Computed values

1. gas-phase dissociative ionization e⁻ + c-C3F6 → C3F5⁺ (SMILES F[C]1C(F)(F)C1(F)F) (rearranged) + F + 2 e⁻, parent molecule: hexafluorocyclopropane: B2GP-PLYP-D3(BJ)//ωB97X-D3(BJ) (remark: this method's mean absolute error is over its lab check's limit) thermochemical threshold at 0 K 11.39 eV
2. isolated neutral Cu–Ga diatomic system, vs. E_cm, classical scattering on the repulsive part of V(r), lowest state found: scalar-relativistic CCSD(T) (remark: not checked against measurements; less sure, as one determinant describes the pair poorly) diffusion cross-section Q⁽¹⁾ at E = 100 eV 3.58 Å², diffusion cross-section Q⁽¹⁾ at E = 300 eV 2.28 Å²
3. surface-bound AlCl on the mixed Al/Rh-terminated (110) plane of RhAl, simulation cell of 1.01 nm² in the surface plane: rev-vdW-DF2 (remark: not checked against measurements) ΔE_ads per adsorbate (mean, 7.9 nm^-2, negative = exothermic) -2.83 eV, ΔE_ads per adsorbate (mean, 8.9 nm^-2, negative = exothermic) -2.69 eV
4. reaction SiCH3* → CH3* + Si* on Si-terminated tetragonal WSi2(112): RPBE//rev-vdW-DF2 energy barrier for the surface reaction from the adsorbed initial state 1.13 eV
5. O-transfer step from adsorbed RhO2 to the Rh(111) surface, RhO2* → RhO* + O*: optB88-vdW//rev-vdW-DF2 (remark: the same calculation in rev-vdW-DF2 missed its lab check) energy barrier for the surface reaction from the adsorbed initial state 0.24 eV
6. subsurface interstitial N under the Al-terminated θ-CuAl2(001) surface, 1.4 N atoms/nm², most stable site up to 2.15 Å deep: RPBE on rescaled rev-vdW-DF2 geometries (remark: the same calculation in rev-vdW-DF2 missed its lab check on pure metals) solution energy of nitrogen with respect to gaseous NH3 less 3/2 H2 (exothermic negative) 0.74 eV, energy difference ΔE with respect to N at the surface adsorption site 0.92 eV
7. single Mo atom on suspended single-layer 1T-PtS2 with one V_S in the top face, at the top of the penetration barrier: r2SCAN+rVV10 E_def of the sheet 5.02 eV
8. gaseous Zr(vinyl)(OMe)3, name: trimethoxo(vinyl)zirconium: binary-encounter-Bethe (BEB) theory on Hartree-Fock orbitals with an ωB97M-V threshold (remark: not checked against measurements; Hartree-Fock's electronic state may differ from DFT's) electron-impact TICS at 10 eV 0.177 Å², electron-impact TICS at 12 eV 0.780 Å², electron-impact TICS at 15 eV 2.76 Å², electron-impact TICS at 20 eV 6.93 Å², electron-impact TICS at 30 eV 13.7 Å², electron-impact TICS at 50 eV 19.8 Å²
9. NO/NiSi2(111) adlayer system with Si termination, simulation cell of 1.15 nm² in the surface plane: r2SCAN+rVV10//rev-vdW-DF2 (remark: not checked against measurements; the surface itself rearranges) ΔE_ads per adsorbate (mean, 13.0 nm^-2, negative = exothermic) -1.67 eV
10. the aqueous reaction CH3COOH + Si(NH2)4 → Si(NH2)3(OC(O)(CH3)) + NH3, undissociated molecules at 1 mol/L in pure water, no explicit solvent: LC-ωPBE-D3(BJ)/SMD//B3LYP-D4 (remark: checked against only a few measurements) G(products) − G(reactants) at 25 °C -36.8 kJ/mol
11. β-Si3N4(0001) (F: 6.0 nm⁻², NH: 6.0 nm⁻²), etch step (*N)2SiF2 + HF(g) → (*N)SiF3 + *NH (HF breaking the Si-N back bond; once the site has reacted with 1 HF; the site also has a dative bond to *NH2), periodic slab with a lateral area of 1.50 nm²: transition-state theory on rev-vdW-DF2//r2SCAN+rVV10 (remark: r2SCAN+rVV10 missed its lab check on barriers) decadic logarithm of the barrier-crossing frequency per vacant site in s⁻¹ from the gas at 1 Torr and 25 °C -7.2, decadic logarithm of the barrier-crossing frequency per vacant site in s⁻¹ from the gas at 1 Torr and 250 °C -3.1, decadic logarithm of the barrier-crossing frequency per vacant site in s⁻¹ from the gas at 1 Torr and 600 °C -0.9
12. CH3CH2I on the (110) surface of tungsten: detailed balance with unit sticking on optB88-vdW//rev-vdW-DF2 (remark: the same calculation in rev-vdW-DF2 missed its lab check on binding energies) log10 k_des (s⁻¹) at 200 °C 2.5, log10 k_des (s⁻¹) at 300 °C 4.9, log10 k_des (s⁻¹) at 400 °C 6.5
13. [AlF(N(CH3)2)2] adsorbed on Al3Ti(110) terminated by a layer of Al atoms: optB88-vdW//rev-vdW-DF2 (remark: the same calculation in rev-vdW-DF2 missed its lab check on binding energies) harmonic Gibbs free energy of adsorption at 10 Pa and 200 °C -1.28 eV, harmonic Gibbs free energy of adsorption at 10 Pa and 300 °C -0.96 eV, harmonic Gibbs free energy of adsorption at 10 Pa and 400 °C -0.64 eV
14. wurtzite AlN with Hf on 6.25% of the cation sites and compensating vacancies on 2.08% of the cation sites, (0001) film at -3% biaxial strain, one quasi-random Al44Hf3N48 cell, single domain: r2SCAN (remark: not checked against measurements) elastic modulus C11 419 GPa, elastic modulus C12 180 GPa, elastic modulus C13 113 GPa, elastic modulus C33 413 GPa, elastic modulus C44 97 GPa
15. C (space group Fd-3m), Be on C's site, net spin 2 μB at charge 0 and 1 μB at charge -1: r2SCAN (remark: the spin is unsure; the carrier changes its orbital on the way; other motions may carry the capture; such barriers missed their lab check, and real ones can be far lower) ΔE_b for h⁺ capture (Marcus), initial charge state -1 0.52 eV
16. bcc Fe, Li_Fe center: PBEsol local magnetic moment on the solute atom 0.0 μ_B, defect-induced magnetic moment change ΔM -3.5 μ_B